Calculated properties

Rb2NaAlAs2 (space group Ibam), at 300 K by r2SCAN+rVV10 → cubic forces at classical thermal displacements percent of harmonic 23, four phonon percent of heat carrying phonons scattering 8, tunnelling percent of conductivity 4
orthorhombic BaGeOF$_4$ (space group #57) by DFT (r2SCAN) → percent change of axes for 1 percent of volume (a) 0.59, percent change of axes for 1 percent of volume (b) 0.21, percent change of axes for 1 percent of volume (c) 0.20